{"formula": "tetragonal lanthanum cobalt telluride La5Co2Te", "sg": "I4/mcm, tetragonal", "xc": "r²SCAN", "log-log slope of magnetic moment versus volume": 4.30, "bulk modulus (K) [GPa]": 42.7}
{"formula": "tetragonal francium tungsten fluoride Fr3WF8", "sg": "I-42m, tetragonal", "xc": "r2SCAN+U", "nearest-neighbour W–F distance [Å]": 2.00, "nearest-neighbour Fr–F distance [Å]": 3.01}
{"formula": "YSnF7", "sg": "P21/c", "xc": "r²SCAN", "average volume of yttrium atoms by Bader partitioning [Å3]": 11.7, "average volume of tin atoms by Bader partitioning [Å3]": 9.2, "average volume of fluorine atoms by Bader partitioning [Å3]": 15.1}
{"formula": "tetragonal SrFeSn3 intermetallic", "sg": "I4mm, tetragonal", "xc": "r²SCAN", "absorption cross section per particle volume (C_abs/V) for a small sphere immersed in water, 400 to 700 nm [μm²/μm³]": 15, "absorption cross section per particle volume (C_abs/V) for a small sphere immersed in water, 700 to 1350 nm [μm²/μm³]": 5.7}